Crystal & Symmetry & Theory & Result \\
\hline
TlSe-type InGaSe2 & I4/mcm & MS2 & DOS within ~0.4 eV of E$_{F}$ 0.117 states/eV per atom \\
CrCu5 & Cmmm & r²SCAN & DOS within ~0.4 eV of E$_{F}$ 0.349 states/eV per atom; highest Γ-point phonon frequency of the simulation cell 266.6 cm-1; max. atomic spin moment m$_{s}$ 3.523 Bohr magnetons \\